Relaxed structures from a DFT study of randomly placed Si atoms on Al sites in RuAl (Pm-3m); 11.8 per 100 lattice sites, or 24% of the Al sites

They can include metastable forms, forms that only their symmetry keeps from distorting, and reference structures, such as a clean host or a free molecule. Many lattices were held, and may come from another functional. Learned potentials proposed many of the starting structures, and made any amorphous part.

A periodic cell (81 Al, 106 Ru and 25 Si atoms), relaxed in PBEsol with the lattice free:
212
Lattice="-0.0015 -11.8193 5.911 2.9609 -5.9151 -11.8335 14.805 2.9581 2.9581" pbc="T T T"
Al 4.43 -7.407 -10.397
Al 10.36 -4.434 -10.329
Ru 2.946 -8.895 -8.855
Ru 8.906 -5.938 -8.908
Ru 11.82 -5.943 -8.903
Ru 5.876 -8.832 -8.848
Ru 2.978 -5.917 -8.802
Ru 5.883 -5.941 -8.836
Al 4.458 -13.288 -7.393
Al 4.453 -10.376 -7.423
Al 7.369 -10.336 -7.394
Si 10.36 -10.349 -7.392
Si 4.436 -7.383 -7.382
Al 7.427 -7.391 -7.425
Al 10.356 -7.356 -7.353
Al 13.299 -7.398 -7.404
Al 4.473 -4.435 -7.391
Al 7.406 -4.43 -7.425
Al 10.342 -4.428 -7.388
Al 13.329 -4.442 -7.403
Al 16.293 -4.406 -7.351
Ru 5.918 -14.782 -5.911
Ru 2.894 -14.712 -5.899
Ru 2.897 -11.805 -5.925
Ru 5.881 -11.771 -5.881
Ru 8.934 -11.828 -5.916
Ru 11.827 -11.805 -5.884
Ru 2.984 -8.859 -5.935
Ru 8.873 -8.866 -5.93
Ru 11.854 -8.931 -5.928
Ru 14.845 -8.863 -5.856
Ru 5.885 -8.823 -5.904
Ru 17.669 -8.822 -5.896
Ru 14.855 -5.985 -5.931
Ru 2.937 -5.901 -5.889
Ru 5.922 -5.91 -5.861
Ru 8.801 -5.91 -5.868
Ru 11.853 -5.904 -5.929
Ru 2.965 -3.04 -5.905
Ru 11.819 -2.934 -5.894
Ru 14.821 -2.929 -5.887
Ru 5.933 -2.974 -5.841
Ru 8.832 -2.929 -5.835
Al 4.452 -13.323 -4.469
Si 16.329 -10.37 -4.48
Si 4.44 -4.444 -4.489
Al 16.267 -4.442 -4.467
Si 16.298 -1.487 -4.48
Al 4.431 -16.252 -4.433
Al 7.394 -16.259 -4.436
Al 7.371 -13.284 -4.438
Si 10.365 -13.294 -4.446
Al 13.353 -13.322 -4.436
Al 7.435 -10.374 -4.438
Si 4.437 -10.337 -4.448
Al 10.33 -10.308 -4.441
Si 13.275 -10.344 -4.439
Al 4.438 -7.37 -4.421
Si 7.399 -7.442 -4.446
Al 10.389 -7.394 -4.445
Al 13.298 -7.374 -4.438
Si 16.29 -7.343 -4.396
Al 10.376 -4.471 -4.442
Si 1.452 -4.381 -4.381
Si 7.421 -4.423 -4.431
Al 13.341 -4.424 -4.43
Si 10.395 -1.479 -4.441
Al 13.334 -1.48 -4.432
Ru 14.817 -14.809 -2.976
Ru 8.895 -14.746 -2.993
Ru 11.823 -14.741 -2.987
Ru 2.997 -11.842 -3.007
Ru 5.859 -11.808 -2.953
Ru 8.945 -11.816 -2.951
Ru 11.825 -11.803 -2.99
Ru 14.82 -11.728 -2.98
Ru 2.966 -8.866 -3.035
Ru 5.929 -8.859 -3.027
Ru 8.876 -8.856 -2.958
Ru 11.859 -8.924 -2.962
Ru 14.858 -8.923 -3.038
Ru 2.954 -5.857 -3.036
Ru 8.799 -5.918 -3.019
Ru 11.85 -5.911 -2.957
Ru 14.86 -5.914 -2.969
Ru 5.907 -5.831 -3.016
Ru 3.036 -3.028 -2.96
Ru 5.881 -2.993 -2.974
Ru 8.845 -2.92 -3.044
Ru 11.802 -2.933 -2.98
Ru 2.938 -14.751 -2.918
Ru 5.886 -14.74 -2.908
Ru 14.92 -2.939 -2.918
Si 4.437 -13.309 -1.483
Al 7.433 -13.295 -1.51
Al 10.357 -13.335 -1.476
Al 13.326 -13.286 -1.487
Al 16.289 -13.323 -1.51
Al 7.376 -10.359 -1.489
Si 10.362 -10.351 -1.489
Al 13.328 -10.356 -1.459
Al 1.491 -10.348 -1.502
Al 4.441 -10.311 -1.465
Al 1.486 -7.375 -1.463
Al 4.437 -7.412 -1.513
Al 7.387 -7.383 -1.464
Al 10.36 -7.354 -1.502
Al 13.339 -7.396 -1.495
Al 16.263 -7.398 -1.475
Si 4.446 -4.481 -1.459
Si 16.3 -4.477 -1.492
Al 1.479 -4.429 -1.456
Al 7.43 -4.417 -1.461
Al 10.34 -4.423 -1.489
Al 13.304 -4.416 -1.493
Al 1.484 -1.499 -1.485
Al 7.424 -1.52 -1.493
Al 13.303 -1.482 -1.514
Si 4.456 -1.431 -1.482
Si 16.292 -10.339 -1.437
Al 10.361 -1.468 -1.44
Ru 8.915 -8.908 -0.05
Ru 3.026 -2.952 -0.074
Ru 3.003 -11.871 -0.049
Ru 5.927 -11.899 -0.009
Ru 8.907 -11.861 0.027
Ru 11.787 -11.817 -0.015
Ru 14.86 -11.829 -0.01
Ru 2.957 -8.865 -0.008
Ru 5.923 -8.863 -0.006
Ru 11.817 -8.895 -0.043
Ru 14.833 -8.894 -0.047
Ru 2.984 -5.885 -0.04
Ru 5.885 -5.88 -0.046
Ru 8.884 -5.912 -0.005
Ru 11.845 -5.909 -0.006
Ru 14.84 -5.868 -0.041
Ru 5.881 -2.916 -0.044
Ru 8.856 -2.917 0.034
Ru 11.871 -2.927 0.027
Ru 14.854 -2.935 -0.038
Ru 2.987 -0.029 -0.017
Ru 5.951 -0.025 -0.03
Ru 8.825 0.013 -0.016
Ru 14.786 -0.024 0.028
Ru 11.912 0.013 0.064
Al 7.403 -10.333 1.436
Al 7.387 -4.459 1.434
Si 13.342 -1.524 1.422
Al 1.492 -13.289 1.481
Al 4.415 -13.295 1.476
Si 7.354 -13.257 1.483
Al 1.486 -10.362 1.479
Al 4.446 -10.362 1.474
Al 13.329 -10.356 1.469
Al 10.357 -10.318 1.506
Al 16.267 -10.319 1.503
Al 1.462 -7.37 1.476
Al 4.451 -7.388 1.48
Al 7.405 -7.391 1.48
Al 10.348 -7.397 1.478
Al 13.332 -7.392 1.454
Al 13.335 -4.452 1.476
Al 1.506 -4.417 1.462
Al 4.44 -4.414 1.511
Al 10.364 -4.418 1.487
Al 4.417 -1.479 1.509
Si 7.392 -1.477 1.468
Al 10.364 -1.462 1.485
Al 10.33 1.47 1.48
Si 13.328 1.529 1.489
Ru 8.854 -11.856 2.924
Ru 11.813 -11.848 2.925
Ru 2.955 -8.868 2.947
Ru 2.954 -5.911 2.946
Ru 11.929 -0.019 2.938
Ru 14.719 -0.019 2.929
Ru 14.792 2.934 2.947
Ru 2.993 -11.866 2.981
Ru 5.953 -11.855 2.983
Ru 14.879 -11.889 2.953
Ru 5.948 -8.911 2.983
Ru 8.853 -8.908 2.995
Ru 11.845 -8.86 2.958
Ru 14.806 -8.864 2.952
Ru 5.94 -5.874 2.987
Ru 8.86 -5.875 2.993
Ru 11.835 -5.912 2.958
Ru 14.812 -5.909 2.953
Ru 5.984 -2.955 2.951
Ru 8.823 -2.953 2.962
Ru 11.896 -2.884 2.967
Ru 14.753 -2.888 2.962
Si 7.398 -10.352 4.435
Al 10.392 -10.358 4.445
Al 13.338 -10.361 4.39
Al 1.47 -10.341 4.442
Al 4.42 -10.316 4.443
Al 4.439 -7.382 4.443
Al 7.4 -7.383 4.41
Al 13.317 -4.453 4.411
Al 10.399 -4.412 4.407
Si 13.325 -1.468 4.446
Al 10.359 -7.384 4.451
Al 13.321 -7.379 4.453
Ru 5.969 -8.862 5.92
Ru 8.833 -8.86 5.909
Ru 11.863 -8.89 5.934
Ru 14.783 -8.898 5.938
Ru 14.783 -5.877 5.942
Ru 11.819 -5.84 5.978
Al 13.318 -7.374 7.401

A periodic cell (81 Al, 106 Ru and 25 Si atoms), relaxed in PBEsol with the lattice free:
212
Lattice="-2.9612 5.9208 -11.8286 2.9618 -11.8389 -5.9132 -14.7938 -2.9555 -0.0007" pbc="T T T"
Al -13.316 -7.386 -16.26
Al -10.363 -7.372 -16.302
Al -7.391 -7.379 -16.261
Si -4.435 -4.447 -16.321
Al -1.446 -4.44 -16.27
Al -4.427 -7.417 -16.235
Al -7.44 -4.43 -16.216
Ru -11.811 -8.834 -14.767
Ru -8.896 -8.842 -14.764
Ru -14.769 -5.879 -14.758
Ru -2.989 -5.878 -14.765
Ru -0.033 -5.946 -14.764
Ru -5.849 -5.843 -14.806
Ru -5.903 -2.979 -14.765
Ru -3.025 -3.029 -14.793
Ru -14.737 -2.943 -14.779
Ru -11.798 -5.874 -14.688
Ru -8.936 -5.913 -14.747
Ru -11.813 -2.953 -14.708
Ru -8.905 -2.913 -14.701
Al -13.274 -10.353 -13.308
Al -10.34 -10.396 -13.31
Al -13.344 -7.415 -13.301
Si -10.359 -7.435 -13.306
Al -7.358 -7.379 -13.315
Al -4.462 -7.432 -13.303
Si -1.486 -7.398 -13.301
Al -7.407 -4.469 -13.31
Si -13.349 -4.425 -13.341
Si -10.319 -4.426 -13.296
Si -4.447 -4.433 -13.261
Al -1.445 -4.397 -13.306
Al -16.259 -1.473 -13.315
Si -7.347 -1.481 -13.322
Al -1.512 -1.472 -13.311
Al -13.335 -1.442 -13.317
Si -10.414 -1.429 -13.307
Al -4.41 -1.449 -13.314
Al -7.4 1.481 -13.315
Al -4.446 1.451 -13.281
Ru -8.895 -8.842 -11.851
Ru -8.946 -5.922 -11.876
Ru -5.893 -5.891 -11.854
Ru -2.951 -5.928 -11.897
Ru -0.032 -5.95 -11.852
Ru -11.84 -5.843 -11.871
Ru -5.934 -2.953 -11.884
Ru -2.987 -2.994 -11.851
Ru -8.917 -2.927 -11.908
Ru -8.875 -0.062 -11.893
Ru -8.844 2.996 -11.857
Ru -5.92 3.032 -11.9
Ru -2.982 2.985 -11.868
Ru -5.889 -8.909 -11.794
Ru -2.927 -8.906 -11.791
Ru -0.055 -8.88 -11.826
Ru -11.803 -8.833 -11.849
Ru -14.734 -5.856 -11.816
Ru -14.689 -2.976 -11.784
Ru -11.857 -2.996 -11.848
Ru -11.832 -0.062 -11.829
Ru -14.771 -0.032 -11.807
Ru -5.958 -0.027 -11.848
Ru -2.947 0.006 -11.825
Ru -14.801 2.968 -11.84
Ru -11.831 2.958 -11.834
Al -13.308 -10.354 -10.353
Al -10.337 -10.363 -10.389
Si -4.485 -10.369 -10.398
Al -13.314 -7.42 -10.351
Al -4.431 -7.372 -10.354
Si -13.306 -4.469 -10.354
Al -7.414 -4.43 -10.369
Al -1.47 -4.426 -10.353
Al -10.335 -1.493 -10.361
Al -1.498 -1.482 -10.381
Al -16.278 1.491 -10.354
Al -10.353 1.471 -10.358
Al -7.397 1.486 -10.361
Al -4.442 1.492 -10.357
Al -4.451 4.452 -10.355
Al -7.429 -10.33 -10.344
Al -10.37 -7.386 -10.314
Al -7.394 -7.41 -10.345
Al -1.496 -7.377 -10.317
Al -10.331 -4.425 -10.328
Al -4.438 -4.435 -10.32
Al -7.41 -1.486 -10.319
Al -4.438 -1.481 -10.348
Si -13.311 -1.445 -10.35
Al -13.31 1.515 -10.348
Al -1.507 1.475 -10.344
Ru -8.863 -11.855 -8.878
Ru -5.873 -11.818 -8.899
Ru -2.996 -8.981 -8.907
Ru -5.845 -8.942 -8.861
Ru -0.023 -8.914 -8.908
Ru -11.902 -5.856 -8.876
Ru -8.876 -5.92 -8.875
Ru -5.93 -5.927 -8.868
Ru -2.96 -5.921 -8.87
Ru 0.008 -5.917 -8.873
Ru -14.733 -3.009 -8.874
Ru -11.903 -2.953 -8.893
Ru -5.926 -2.96 -8.869
Ru -11.831 -0.062 -8.878
Ru -14.768 -0.031 -8.91
Ru -5.919 0.011 -8.875
Ru -8.884 2.96 -8.882
Ru -11.799 -11.806 -8.842
Ru -11.806 -8.898 -8.837
Ru -8.904 -8.907 -8.829
Ru -14.768 -5.825 -8.827
Ru -8.918 -2.928 -8.832
Ru -2.925 -2.932 -8.838
Ru -8.91 -0.019 -8.835
Ru -2.913 -0.029 -8.832
Ru -5.882 2.999 -8.835
Ru -2.982 2.993 -8.843
Al -10.349 -13.354 -7.409
Si -10.353 -10.352 -7.387
Al -7.393 -10.359 -7.396
Al -1.449 -10.332 -7.395
Al 1.48 -10.33 -7.399
Al -13.309 -7.417 -7.382
Al -7.402 -7.402 -7.384
Al -4.427 -7.367 -7.386
Al -1.49 -7.416 -7.392
Al 1.443 -7.395 -7.378
Al -10.366 -7.339 -7.405
Al -10.342 -4.46 -7.418
Al -1.463 -4.459 -7.421
Si -13.264 -4.428 -7.382
Al -7.424 -4.434 -7.404
Al -4.441 -4.434 -7.38
Al -13.342 -1.462 -7.366
Si -10.366 -1.493 -7.437
Al -7.368 -1.468 -7.369
Al -4.473 -1.48 -7.37
Si -1.514 -1.477 -7.386
Al -4.434 1.447 -7.413
Al -10.366 1.51 -7.389
Al -7.396 1.478 -7.412
Al -1.472 1.504 -7.392
Si -4.421 -10.369 -7.348
Ru -14.758 -3.048 -5.96
Ru -0.025 -11.87 -5.945
Ru -11.808 -11.8 -5.938
Ru -8.9 -11.802 -5.948
Ru -5.874 -11.811 -5.946
Ru -2.93 -11.817 -5.939
Ru -11.777 -8.857 -5.904
Ru -8.929 -8.855 -5.898
Ru -5.888 -8.897 -5.941
Ru -2.966 -8.933 -5.909
Ru -0.021 -8.904 -5.874
Ru -5.963 -5.889 -5.877
Ru -2.93 -5.888 -5.878
Ru -0.028 -5.886 -5.882
Ru -11.857 -5.847 -5.875
Ru -11.817 -2.983 -5.919
Ru -5.962 -2.987 -5.881
Ru -2.89 -2.966 -5.905
Ru -8.96 -2.935 -5.873
Ru 0.017 -2.905 -5.923
Ru -11.757 -0.083 -5.921
Ru -14.798 0 -5.912
Ru -8.907 -0.04 -5.888
Ru -2.953 0.007 -5.901
Ru -8.92 -5.883 -5.814
Ru -5.915 0.069 -5.831
Al -7.398 -10.346 -4.46
Al -7.376 -7.438 -4.457
Al -4.442 -7.399 -4.456
Si -10.363 -4.432 -4.456
Al -4.435 -1.514 -4.457
Al -10.333 -10.379 -4.415
Al -13.305 -7.413 -4.446
Si -10.345 -7.439 -4.424
Al -1.49 -7.404 -4.428
Al 1.481 -7.396 -4.425
Si -13.359 -4.44 -4.403
Si -7.362 -4.44 -4.425
Al -4.435 -4.434 -4.422
Si -1.48 -4.425 -4.43
Al -13.343 -1.463 -4.447
Al -7.372 -1.48 -4.432
Al -1.507 -1.453 -4.436
Si -10.343 -1.433 -4.383
Si -4.385 1.47 -4.426
Al -1.445 1.468 -4.432
Ru -11.796 -5.894 -3.055
Ru -11.804 -2.985 -3.071
Ru -8.874 -5.92 -3.007
Ru -2.973 -5.92 -2.961
Ru -0.02 -5.88 -2.988
Ru -14.789 -3.01 -2.967
Ru -8.899 -3.003 -3.049
Ru -5.916 -2.958 -2.955
Ru -0.021 -2.949 -2.998
Ru -5.919 0.047 -2.95
Ru -5.954 -5.952 -2.925
Ru -2.925 -2.932 -2.927
Ru -2.993 -0.045 -2.916
Al -13.264 -4.451 -1.475
Al -10.353 -4.444 -1.465
Al -7.402 -4.418 -1.457
Al -10.348 -1.486 -1.472
Al -7.424 -1.508 -1.497
Si -4.491 -1.471 -1.49
Si -1.431 -1.481 -1.492
Ru -0.035 -0.022 -0.041

A periodic cell (81 Al, 106 Ru and 25 Si atoms), relaxed in PBEsol with the lattice free:
212
Lattice="0.0015 -5.9127 11.8184 -8.8812 8.8813 5.9144 -11.8428 -8.8796 -2.9614" pbc="T T T"
Si -13.28 -7.437 -1.489
Al -10.346 -7.423 -1.448
Ru -14.763 -5.944 -0.088
Ru -11.86 -5.854 -0.056
Ru -11.882 -8.856 -0.029
Ru -8.95 -5.86 0.005
Ru -8.943 -3.005 0.008
Ru -5.923 -2.944 -0.001
Al -10.377 -7.409 1.44
Al -16.248 -4.464 1.433
Al -7.379 -4.447 1.441
Al -13.323 -7.373 1.475
Al -13.355 -4.459 1.515
Al -4.463 -4.451 1.475
Si -10.369 -4.449 1.477
Al -13.313 -1.49 1.474
Al -7.405 -1.515 1.479
Al -4.433 -1.51 1.473
Al -1.473 -1.479 1.459
Al -10.364 -1.447 1.478
Si -4.443 1.495 1.518
Ru -17.765 -3.01 2.949
Ru -11.783 -3.015 2.934
Ru -2.932 -2.977 2.915
Ru -17.797 0.023 2.912
Ru -8.845 0.035 2.926
Ru -5.92 0.057 2.894
Ru -2.96 0.054 2.901
Ru -5.951 2.93 2.93
Ru -11.858 -8.811 2.999
Ru -8.908 -8.846 2.969
Ru -14.835 -5.947 3.029
Ru -11.786 -5.918 2.987
Ru -8.95 -5.859 2.994
Ru -5.959 -5.891 2.972
Ru -14.835 -2.985 2.969
Ru -8.903 -3.047 2.985
Ru -5.951 -2.974 2.986
Ru -14.78 0.022 2.985
Ru -11.87 0.028 2.989
Ru -8.845 2.988 2.995
Al -13.312 -10.394 4.431
Al -10.367 -10.353 4.428
Si -13.323 -7.383 4.421
Si -10.316 -7.43 4.422
Al -7.377 -7.424 4.43
Si -16.29 -4.39 4.429
Al -13.312 -4.409 4.427
Si -7.374 -4.434 4.431
Al -4.398 -4.446 4.424
Al -19.252 -1.491 4.419
Al -13.315 -1.524 4.43
Al -4.436 -1.46 4.419
Al -1.479 -1.468 4.438
Al -16.297 -1.447 4.426
Al -10.352 -1.45 4.391
Al -7.406 -1.444 4.424
Al -16.328 1.496 4.421
Si -13.306 1.485 4.437
Al -10.326 1.459 4.435
Al -4.431 1.493 4.423
Si -10.409 4.428 4.381
Si -7.345 4.431 4.442
Si -10.406 -4.393 4.477
Al -7.398 1.464 4.484
Al -13.345 4.47 4.467
Ru -14.837 -5.948 5.822
Ru -11.82 -5.949 5.819
Ru -8.911 -5.88 5.816
Ru -11.792 -11.885 5.913
Ru -14.797 -8.815 5.855
Ru -11.855 -8.815 5.86
Ru -8.905 -8.843 5.891
Ru -5.959 -5.887 5.887
Ru -17.768 -3.01 5.917
Ru -14.835 -2.986 5.885
Ru -8.903 -2.982 5.884
Ru -5.952 -2.978 5.877
Ru -11.782 -2.944 5.924
Ru -2.961 -2.936 5.909
Ru -17.761 -0.006 5.915
Ru -14.768 0.036 5.877
Ru -11.844 -0.002 5.914
Ru -5.888 0.035 5.932
Ru -14.772 2.915 5.88
Ru -11.805 2.984 5.881
Ru -5.886 2.987 5.935
Ru -8.905 3.051 5.879
Ru -8.913 5.843 5.883
Ru -11.768 5.865 5.913
Ru -8.907 -0.035 5.951
Ru -2.954 0.06 5.956
Al -13.319 -10.361 7.347
Al -13.32 -4.449 7.327
Al -10.344 1.495 7.348
Al -10.383 -10.32 7.35
Al -16.28 -7.387 7.418
Al -13.32 -7.388 7.409
Al -10.377 -7.389 7.415
Al -7.403 -7.388 7.38
Al -4.438 -7.359 7.382
Al -10.356 -4.467 7.41
Al -16.25 -4.448 7.415
Al -7.406 -4.425 7.419
Al -4.444 -4.433 7.35
Al -1.508 -4.441 7.383
Al -16.284 -1.488 7.391
Al -13.349 -1.478 7.383
Si -10.364 -1.479 7.392
Al -7.363 -1.477 7.36
Al -4.443 -1.507 7.395
Al -19.258 -1.444 7.388
Si -4.494 1.436 7.395
Al -16.301 1.501 7.385
Al -13.306 1.491 7.422
Al -7.438 1.496 7.388
Si -10.356 4.436 7.436
Al -7.403 4.434 7.392
Ru -11.848 -14.74 8.848
Ru -5.893 -8.901 8.821
Ru -5.878 2.981 8.83
Ru -11.867 -11.826 8.923
Ru -8.949 -11.835 8.851
Ru -14.775 -8.906 8.878
Ru -11.847 -8.94 8.917
Ru -8.905 -8.896 8.892
Ru -17.825 -5.863 8.854
Ru -14.778 -5.895 8.886
Ru -11.875 -5.879 8.883
Ru -8.881 -5.923 8.853
Ru -5.887 -5.892 8.896
Ru -2.983 -5.898 8.894
Ru -20.665 -3.008 8.862
Ru -17.817 -3.003 8.855
Ru -14.768 -2.986 8.895
Ru -11.839 -2.957 8.853
Ru -2.99 -2.976 8.902
Ru -8.88 -2.876 8.854
Ru -5.928 -2.937 8.942
Ru -14.812 0.002 8.853
Ru -11.766 0.009 8.86
Ru -8.902 -0.016 8.895
Ru -5.925 0.006 8.867
Ru -11.777 2.952 8.858
Ru -8.9 2.976 8.894
Ru -8.875 5.88 8.867
Si -10.325 -10.355 10.294
Al -7.373 -10.36 10.335
Si -13.367 -10.318 10.335
Al -16.302 -7.394 10.335
Al -13.308 -7.406 10.349
Al -10.367 -7.362 10.35
Al -7.394 -7.393 10.348
Al -7.426 -4.459 10.312
Si -19.249 -4.44 10.331
Al -16.289 -4.427 10.347
Si -13.317 -4.425 10.342
Al -10.321 -4.416 10.344
Si -4.441 -4.427 10.31
Al -1.476 -4.424 10.321
Al -16.297 -1.489 10.345
Si -7.4 -1.472 10.342
Al -13.307 -1.434 10.304
Al -13.351 1.481 10.338
Si -10.354 1.481 10.342
Al -7.37 1.497 10.323
Si -7.399 4.436 10.292
Al -4.424 -7.428 10.351
Al -10.395 -1.514 10.382
Al -4.399 -1.448 10.353
Al -10.383 4.477 10.378
Ru -11.808 -8.964 11.804
Ru -14.776 -8.898 11.798
Ru -17.816 -5.867 11.811
Ru -14.784 -5.895 11.786
Ru -11.858 -5.884 11.791
Ru -5.875 -5.83 11.847
Ru -2.995 -5.832 11.838
Ru -17.817 -3.007 11.826
Ru -11.895 -2.951 11.828
Ru -5.899 -3.014 11.827
Ru -14.749 -2.94 11.82
Ru -8.806 -2.944 11.823
Ru -11.834 0.011 11.832
Ru -8.888 0.019 11.758
Ru -5.953 -0.03 11.784
Ru -11.798 2.913 11.79
Ru -8.855 2.98 11.792
Ru -8.845 -5.887 11.853
Ru -2.956 -3.009 11.879
Ru -14.775 -0.035 11.861
Al -16.282 -7.382 13.288
Al -13.324 -4.464 13.299
Si -19.254 -4.423 13.345
Al -16.249 -4.428 13.292
Al -10.385 -4.412 13.302
Si -7.433 -4.421 13.295
Al -16.325 -1.492 13.297
Si -13.308 -1.478 13.301
Al -10.322 -1.486 13.266
Al -4.477 -1.452 13.296
Al -7.399 -1.443 13.297
Al -7.409 1.448 13.299
Al -10.336 1.485 13.341
Ru -14.748 -2.951 14.768
Ru -11.861 -2.931 14.8
Ru -11.833 -0.046 14.762
Ru -8.891 -0.048 14.844
Ru -5.945 -0.017 14.811
Ru -8.825 3.013 14.771
Al -10.365 1.526 16.257
Al -7.414 1.48 16.264
